According to an independent-particle absorption spectrum (r2SCAN, shifted to HSE06's gap), Ag2CdSiTe4 in I-42m has a calculated offset of the absorption edge above Eg of 0.09 eV, a double refraction for 589 nm light of 0.088 and an optical constant n at 589 nm of 3.46.
At the an independent-particle absorption spectrum (r2SCAN, shifted to HSE06's gap) level, Pb3(BO3)2 in C2/m shows a calculated offset of the absorption edge above Eg of 0.15 eV, a double refraction for 589 nm light of 0.137 and an optical constant n at 589 nm of 2.07.